With DFT (PBEsol), we obtain for Zr2Ni2In intermetallic (space group Cmmm, orthorhombic) an average DOS within approximately ±0.2 eV of the Fermi level of 0.713 states/eV per atom, an isotropic shear modulus μ (Hill approximation) of 55.26 GPa, an E_Hill of 144.3 GPa, a Voigt-Reuss-Hill Poisson ratio ν_VRH of 0.306, a polycrystalline P-wave velocity of 4.971 km s⁻¹ and a transverse sound velocity v_t of the polycrystalline aggregate of 2.628 km s⁻¹.

With DFT-LDA, we obtain for the (100) facet of UFe2CSi (space group Cmcm, orthorhombic) (7.3 Å thick layer) an average DOS within approximately ±0.2 eV of the Fermi level of 1.444 states/eV per atom, a degree of spin polarisation around E_F of 30.11 % and a max. atomic spin moment m_s of 1.532 μ_B.

With HSE06 hybrid DFT, we obtain for the (001) facet of Ta2Mo3 intermetallic (space group P4/mmm, tetragonal) (8.0 Å thick layer) an average DOS within approximately ±0.2 eV of the Fermi level of 1.218 states/eV per atom.

With HSE06 hybrid DFT, we obtain for a slab model of the (001) surface of Zn3In intermetallic (~8 Å thick) an average DOS within approximately ±0.2 eV of the Fermi level of 0.260 states/eV per atom.

Calculations on the (100) facet of Zr2AuC (zirconium gold carbide) (space group Cmcm, orthorhombic) (4.9 Å thick layer) with r2SCAN meta-GGA yield an average DOS within approximately ±0.2 eV of the Fermi level of 0.651 states/eV per atom.

Calculations on the (100) facet of Zr2AuGe2 (zirconium gold germanide) (space group P4/mbm, tetragonal) (3.4 Å thick layer) with HISS yield an average DOS within approximately ±0.2 eV of the Fermi level of 0.584 states/eV per atom.

Calculations on the (100) facet of MnCo intermetallic (space group Pmma, orthorhombic) (7.8 Å thick layer) with HSE06 hybrid DFT yield an average DOS within approximately ±0.2 eV of the Fermi level of 0.761 states/eV per atom.

Calculations on the (001) facet of CoNiSi2 (cobalt nickel silicide) (space group P21, monoclinic) (13.3 Å thick layer) with vdW-DF2 yield an average DOS within approximately ±0.2 eV of the Fermi level of 0.473 states/eV per atom.